Formula	Space group	Case	Method	E_form [eV]
AlGaCu2O4	No. 51	neutral gallium-on-copper antisite defect (site 2 of 2), 32-atom cell, from the pure elements	MACE-MPA-0 (machine-learned potential)	0.0
ordered InP0.5Sb0.5	No. 156	neutral phosphorus vacancy (site 1 of 3), 36-atom cell, from the pure elements	MACE-MPA-0+D3(BJ) (machine-learned potential)	1.3